- V3W2 (C2/m): PET-OMat-S (machine-learned potential) (remark: without LO-TO splitting) highest-frequency Γ mode without LO–TO splitting 272 cm⁻¹
- Hf2RhNi3Al2 (P3m1): MACE-MPA-0 (machine-learned potential) wavenumber of the lowest-lying optical phonon at the Brillouin zone centre (negative if imaginary) 80.54 cm⁻¹